Simulation summary

monoclinic HfO2, defect pair of an interstitial N atom and Ta on the Hf site, q = -3, S = 1/2, approximately C1 symmetry by r²SCAN on HSE06 geometries => net spin on all the Hf atoms 0.12 electrons, net spin on all the N atoms 0.03 electrons, net spin on all the O atoms 0.22 electrons, net spin on all the Ta atoms 0.62 electrons
cubic O3Y2 in Ia-3, defect pair of an Y monovacancy and Hf on the Y site, net charge -1, electron spin 1/2, host Y sites with 6 bonds to O averaging 2.28 Å and 6 averaging 2.28 Å, symmetry close to C1 by r²SCAN on HSE06 geometries (remark: this charge is never the stable one) => net spin on all the Hf atoms 0.00 electrons, net spin on all the O atoms 1.03 electrons, net spin on all the Y atoms -0.03 electrons
ordered Hf0.5Zr0.5O2 in Pc, defect pair of Ta on the Hf site and Sc on the Hf site, ferroelectric orthorhombic phase with alternating (001) planes of Hf and Zr, q = +1, S = 1/2, near-C1 symmetry by PBEsol on HSE06 geometries => net spin on all the Hf atoms -0.01 electrons, net spin on all the O atoms 1.04 electrons, net spin on all the Sc atoms -0.01 electrons, net spin on all the Ta atoms 0.00 electrons, net spin on all the Zr atoms -0.02 electrons
zircon-type HfO4Si, defect pair of an O monovacancy and Ti on the Hf site, charge q = -2, electron spin 1, symmetry ≈ Cs by PBEsol on HSE06 geometries => net spin on all the Hf atoms 0.14 electrons, net spin on all the O atoms 0.26 electrons, net spin on all the Si atoms 0.10 electrons, net spin on all the Ti atoms 1.50 electrons